Computed values

## SnZnCuIr (space group I-4m2, no. 119)
DFT-r2SCAN results
crystal density: 12.20 g/cc
⟨d_NN⟩: 2.753 Å
a-axis length: 3.949 Å
c lattice constant: 7.677 Å
average nearest-neighbor distance at the 12-coordinate Sn site: 2.766 Å